Simulation summary

bare TiN(100), surface Ti atom (bonded to 5 N, and to Br of the adsorbate; level with the adsorbate-free surface's top heavy atom) beside reacted HBr (split into Br (on Ti) and H (on Ti)), coverage 0.86 per nm²; r²SCAN ΔSCF on r²SCAN+rVV10 geometries (remark: its lab check passed, but had no case like this; its calibration, in a metal, may not carry over; other products may be lower); EB(Ti 2p3/2) (EF = 0, calibrated to one experimental line) 455.19 eV
pristine (001) facet of C54-type TiSi2, surface Ti atom (bonded to H and 8 Si; level with the adsorbate-free surface's top heavy atom) beside intact adsorbed trisilylamine, adsorbate coverage of 0.64 per nm²; PBEsol ΔSCF on r²SCAN+rVV10 geometries (remark: its lab check passed, but had no case like this; the thin slab distorts; the surface is metastable, as it has a lower form; its calibration, in a metal, may not carry over; at best metastable, as a reacted form is lower; a bond of the surface opens); EB(Ti 2p3/2) (EF = 0, calibrated to one experimental line) 453.66 eV
metal-insulator-metal stack of monoclinic (010) HfO2 with (001) TiN electrodes, Ti atom (bonded to 1 H at 1.71 Å and 6 N at 2.11 to 2.17 Å; bonded to the added H; 2.1 Å into the electrode from the electrode's outer plane) at interstitial H (3.1 Å into the electrode from the electrode's outer plane) in a stack; LAK ΔSCF on r²SCAN geometries (remark: atoms' shifts narrowly missed their lab check; one small model of the interface; the stack has a lower, rebuilt form); EB(Ti 2p3/2) relative to EF, calibrated to one measured peak 454.74 eV; Ti 2p XPS chemical shift from the mean line of the electrode interior in the defect-free stack -0.22 eV
fluorinated rutile TiO2(110), with 5.2 terminal F and 5.2 bridging F per nm², surface Ti atom (bonded to 4 O and 2 F; 1.9 Å below the surface's top heavy atom; one of 6 alike); PBEsol ΔSCF on r²SCAN+rVV10 geometries (remark: its lab check passed, but had no case like this; one of several forms of this termination; the surface is metastable, as it has a lower form; its calibration, in a metal, may not carry over; less sure, as electrons probably drifted into a level that the hole pulls down; functionals disagree widely; less sure for a transition metal in a compound); Ti 2p3/2 core-electron binding energy (CEBE) relative to vacuum after calibration to a single measured line 465.12 eV